[DFT-r2SCAN] Ni₂Al₃ [P3̄m1, No. 164], vacancy-mediated Ta diffusion, on Al's site, paired with a vacancy of Al: Bader charge of Ta (at the transition state) = 0.97 e, magnetic moment of Ta (at the transition state) = 0 μB, relaxation volume (at the transition state) = -2.5 Å³, shortest Ta-Ni distance (at the transition state) = 2.37 Å, shortest Ta-Al distance (at the transition state) = 2.71 Å